| Crystal | Case | Functional | Remark | Result |
|---|---|---|---|---|
| amorphous In-Ga-Zn-O (In:Ga:Zn = 10:1:1) | In atom (bonded to 6 O at 2.12 to 2.30 Å), defect-free, quenched sample 3 | r2SCAN | such values missed their lab check, which had only other elements; a learned potential made the glass | ¹¹⁵In quadrupolar coupling constant C_Q -141 MHz; quadrupolar asymmetry parameter η<sub>Q</sub> 0.42 |
| InGaZnO<sub>4</sub> (amorphous) | In atom (bonded to 5 O; 3.86 Å from the defect) at an O vacancy (charge 0; the missing O was bonded to 1 In, 1 Ga and 1 Zn; nearest metals Zn at 1.6 Å, Ga at 1.9 Å, In at 1.9 Å, Ga at 2.6 Å and Ga at 3.0 Å) | r2SCAN | such values missed their lab check, which had only other elements; a learned potential made the glass | ¹¹⁵In quadrupolar coupling constant C_Q 352 MHz; quadrupolar asymmetry parameter η<sub>Q</sub> 0.38 |
| amorphous In-Ga-Zn-O (In:Ga:Zn = 3:1:2) | In atom (bonded to 5 O; to 4 O without the defect; 3.71 Å from the defect) at an O vacancy holding one H (charge +1; as H on metal; the missing O was bonded to 3 In; nearest metals In at 2.0 Å, In at 2.3 Å, In at 2.5 Å, Zn at 3.6 Å and In at 3.7 Å) | LAK on r²SCAN geometries | such values missed their lab check, which had only other elements; a learned potential made the glass; the sign means little, as η is near 1 | ¹¹⁵In quadrupolar coupling constant C_Q 110 MHz |
| amorphous In-Ga-Zn-O (In:Ga:Zn = 1:1:2) | In atom (bonded to 5 O at 2.06 to 2.29 Å), defect-free, quenched sample 3 | r2SCAN | such values missed their lab check, which had only other elements; a learned potential made the glass | ¹¹⁵In quadrupolar coupling constant C_Q -296 MHz; quadrupolar asymmetry parameter η<sub>Q</sub> 0.31 |
| amorphous In-Ga-Zn-O (In:Ga:Zn = 2:1:1) | In atom (bonded to 5 O; 3.83 Å from the defect) at interstitial H (charge -1; as H on metal; nearest metals In at 1.7 Å, Zn at 2.3 Å, Ga at 3.0 Å, In at 3.4 Å and In at 3.4 Å) | HSE06 on r²SCAN geometries | such values missed their lab check, which had only other elements; a learned potential made the glass; usually not the lowest form at this charge | ¹¹⁵In quadrupolar coupling constant C_Q 151 MHz |
| amorphous ternary oxide containing indium and gallium in a mole ratio of 3 to 1 | In atom (bonded to 6 O at 2.10 to 2.42 Å), defect-free, quenched sample 3 | r²SCAN with semicore states | such values missed their lab check, which had only other elements; a learned potential made the glass | ¹¹⁵In quadrupolar coupling constant C_Q 211 MHz |
| amorphous ternary oxide containing indium and zinc in a mole ratio of 5 to 1 | In atom (bonded to 6 O at 2.04 to 2.40 Å), defect-free, quenched sample 2 | LAK on r²SCAN geometries | such values missed their lab check, which had only other elements; a learned potential made the glass | ¹¹⁵In quadrupolar coupling constant C_Q -287 MHz |
| amorphous ternary oxide containing indium and zinc in a mole ratio of 1 to 1 | In atom (bonded to 5 O at 2.05 to 2.45 Å), defect-free, quenched sample 2 | LAK on r²SCAN geometries | such values missed their lab check, which had only other elements; a learned potential made the glass; the sign means little, as η is near 1 | ¹¹⁵In quadrupolar coupling constant C_Q 223 MHz |
| amorphous In-Ga-Zn oxide (In:Ga:Zn = 4:1:1) | In atom (bonded to 5 O; to 4 O without the defect; 2.76 Å from the defect) at interstitial H (charge -1; as a hydroxyl; nearest metals In at 2.4 Å, In at 2.5 Å, In at 2.8 Å, In at 2.9 Å and In at 2.9 Å) | r2SCAN | such values missed their lab check, which had only other elements; a learned potential made the glass; it may ionize in a larger cell; metals trap two of the electrons, and in HSE06 such forms are almost never as stable as charge +1; includes a lasting rearrangement of the glass | ¹¹⁵In quadrupolar coupling constant C_Q -128 MHz; quadrupolar asymmetry parameter η<sub>Q</sub> 0.88 |
| amorphous In-Ga-Zn-O (In:Ga:Zn = 1:2:1) | In atom (with a share of the trapped electrons; neighbours O at 2.09, 2.12 and 2.21 Å; nearest metal Ga at 2.56 Å; 6.19 Å from the defect) at interstitial H (charge -1; as a hydroxyl; nearest metals Zn at 2.3 Å, Ga at 2.4 Å, Zn at 2.9 Å, In at 2.9 Å and Ga at 3.0 Å) | r2SCAN | such values missed their lab check, which had only other elements; a learned potential made the glass; metals trap two of the electrons, and in HSE06 such forms are almost never as stable as charge +1; includes a lasting rearrangement of the glass | ¹¹⁵In quadrupolar coupling constant C_Q -394 MHz; quadrupolar asymmetry parameter η<sub>Q</sub> 0.56 |
| amorphous In-Ga-Zn-O (In:Ga:Zn = 5:1:3) | In atom (bonded to 6 O at 2.06 to 2.37 Å), defect-free, quenched sample 3 | HSE06 on r²SCAN geometries | such values missed their lab check, which had only other elements; a learned potential made the glass | ¹¹⁵In quadrupolar coupling constant C_Q 254 MHz |
| In<sub>2</sub>O<sub>3</sub> (amorphous) | In atom (bonded to 5 O; 3.94 Å from the defect) at an O vacancy holding one H (charge +1; as H on metal; the missing O was bonded to 3 In; nearest metals In at 2.2 Å, In at 2.2 Å, In at 2.3 Å, In at 3.8 Å and In at 3.8 Å) | HSE06 on r²SCAN geometries | such values missed their lab check, which had only other elements; a learned potential made the glass | ¹¹⁵In quadrupolar coupling constant C_Q -224 MHz |
| amorphous In-Ga-Zn-O (In:Ga:Zn = 2:3:1) | In atom (bonded to 5 O; 2.88 Å from the defect) at an O vacancy holding two H (charge +2; as one H on metal and a hydroxyl; the missing O was bonded to 2 In, 1 Ga and 1 Zn; nearest metals Ga at 1.8 Å, In at 2.2 Å, Zn at 2.5 Å, In at 2.5 Å and In at 3.6 Å) | HSE06 on r²SCAN geometries | such values missed their lab check, which had only other elements; a learned potential made the glass; the sign means little, as η is near 1 | ¹¹⁵In quadrupolar coupling constant C_Q -80 MHz |
| amorphous In-Ga-Zn-O (In:Ga:Zn = 3:1:1) | In atom (with a share of the trapped electrons; neighbours O at 2.19, 2.20, 2.23 and 2.24 Å; nearest metal In at 2.99 Å; 1.92 Å from the defect) at an O vacancy holding one H (charge -1; as H on metal; the missing O was bonded to 3 In; nearest metals In at 1.8 Å, In at 1.9 Å, In at 2.1 Å, Ga at 3.5 Å and In at 3.7 Å) | r2SCAN | such values missed their lab check, which had only other elements; a learned potential made the glass; it may ionize in a larger cell; metals trap two of the electrons, and in HSE06 such forms are almost never as stable as charge +1 | ¹¹⁵In quadrupolar coupling constant C_Q 326 MHz; quadrupolar asymmetry parameter η<sub>Q</sub> 0.68 |
| amorphous In-Ga-Zn-O (In:Ga:Zn = 3:2:1) | In atom (bonded to 5 O; 3.13 Å from the defect) at interstitial H (charge +1; as a hydroxyl; nearest metals In at 2.6 Å, Ga at 2.6 Å, In at 2.8 Å, In at 3.1 Å and In at 3.1 Å) | LAK on r²SCAN geometries | such values missed their lab check, which had only other elements; a learned potential made the glass; includes a lasting rearrangement of the glass | ¹¹⁵In quadrupolar coupling constant C_Q -205 MHz |
| amorphous ternary oxide containing indium and gallium in a mole ratio of 1 to 1 | In atom (bonded to 6 O; 4.00 Å from the defect) at interstitial H (charge +1; as a hydroxyl; nearest metals In at 2.7 Å, Ga at 2.7 Å, In at 2.7 Å, Ga at 2.8 Å and In at 2.9 Å) | HSE06 on r²SCAN geometries | such values missed their lab check, which had only other elements; a learned potential made the glass; includes a lasting rearrangement of the glass; the sign means little, as η is near 1 | ¹¹⁵In quadrupolar coupling constant C_Q 163 MHz |
| amorphous In-Ga-Zn-O (In:Ga:Zn = 2:1:2) | In atom (neighbours O at 2.11, 2.18, 2.18, 2.39, 2.40 and 2.44 Å; nearest metal Zn at 3.06 Å; 2.57 Å from the defect) at an O vacancy (charge +2; the missing O was bonded to 2 In, 1 Ga and 1 Zn; nearest metals Ga at 2.1 Å, Zn at 2.4 Å, In at 2.4 Å, In at 2.6 Å and Ga at 3.2 Å) | LAK on r²SCAN geometries | such values missed their lab check, which had only other elements; a learned potential made the glass | ¹¹⁵In quadrupolar coupling constant C_Q -267 MHz; quadrupolar asymmetry parameter η<sub>Q</sub> 0.70 |
| amorphous In-Ga-Zn-O (In:Ga:Zn = 2:2:1) | In atom (bonded to 5 O at 2.08 to 2.17 Å), defect-free, quenched sample 6 | r²SCAN with semicore states | such values missed their lab check, which had only other elements; a learned potential made the glass | ¹¹⁵In quadrupolar coupling constant C_Q 196 MHz |
| amorphous In-Ga-Zn-O (In:Ga:Zn = 1:3:2) | In atom (with a share of the trapped electrons; neighbours O at 2.25, 2.30, 2.35, 2.56 and 2.64 Å; nearest metal Zn at 2.84 Å; 3.27 Å from the defect) at interstitial H (charge -1; as a hydroxyl; nearest metals Ga at 2.3 Å, Zn at 2.6 Å, Ga at 2.7 Å, Zn at 2.9 Å and Zn at 3.3 Å) | r2SCAN | such values missed their lab check, which had only other elements; a learned potential made the glass; metals trap two of the electrons, and in HSE06 such forms are almost never as stable as charge +1 | ¹¹⁵In quadrupolar coupling constant C_Q -214 MHz; quadrupolar asymmetry parameter η<sub>Q</sub> 0.44 |
| amorphous In-Ga-Zn-O (In:Ga:Zn = 2:1:3) | In atom (bonded to 5 O; to 6 O without the defect; 2.92 Å from the defect) at interstitial H (charge -1; as H on metal; nearest metals Zn at 1.6 Å, Zn at 1.7 Å, In at 2.9 Å, In at 3.1 Å and Zn at 3.3 Å) | r2SCAN | such values missed their lab check, which had only other elements; a learned potential made the glass; usually not the lowest form at this charge; the sign means little, as η is near 1 | ¹¹⁵In quadrupolar coupling constant C_Q -152 MHz; quadrupolar asymmetry parameter η<sub>Q</sub> 0.98 |
| amorphous In-Ga-Zn oxide (In:Ga:Zn = 5:1:6) | In atom (bonded to 5 O; to 6 O without the defect; 3.68 Å from the defect) at an O vacancy (charge +2; the missing O was bonded to 1 In, 1 Ga and 1 Zn; nearest metals Zn at 2.4 Å, Ga at 2.7 Å, In at 2.8 Å, Zn at 3.2 Å and Zn at 3.3 Å) | r2SCAN | such values missed their lab check, which had only other elements; a learned potential made the glass | ¹¹⁵In quadrupolar coupling constant C_Q 141 MHz; quadrupolar asymmetry parameter η<sub>Q</sub> 0.46 |
| amorphous In-Ga-Zn-O (In:Ga:Zn = 4:2:3) | In atom (bonded to 5 O; to 6 O without the defect; 2.31 Å from the defect) at an O vacancy (charge 0; the missing O was bonded to 2 In and 1 Ga; nearest metals Ga at 1.4 Å, In at 1.8 Å, In at 2.3 Å, Zn at 2.7 Å and Zn at 3.4 Å) | r2SCAN | such values missed their lab check, which had only other elements; a learned potential made the glass | ¹¹⁵In quadrupolar coupling constant C_Q 218 MHz; quadrupolar asymmetry parameter η<sub>Q</sub> 0.03 |
| amorphous In-Zn oxide (In:Zn = 1:2) | In atom (bonded to 5 O; 2.43 Å from the defect) at interstitial H (charge -1; as a hydroxyl; nearest metals Zn at 2.4 Å, In at 2.4 Å, In at 2.8 Å, Zn at 3.0 Å and In at 3.0 Å) | HSE06 on r²SCAN geometries | such values missed their lab check, which had only other elements; a learned potential made the glass; it may ionize in a larger cell; metals trap two of the electrons, and in HSE06 such forms are almost never as stable as charge +1 | ¹¹⁵In quadrupolar coupling constant C_Q 244 MHz |
| amorphous ternary oxide containing indium and zinc in a mole ratio of 1 to 3 | In atom (bonded to 6 O; 3.85 Å from the defect) at interstitial H (charge +1; as a hydroxyl; nearest metals Zn at 2.4 Å, Zn at 2.4 Å, Zn at 2.4 Å, In at 2.5 Å and In at 2.7 Å) | HSE06 on r²SCAN geometries | such values missed their lab check, which had only other elements; a learned potential made the glass | ¹¹⁵In quadrupolar coupling constant C_Q -149 MHz |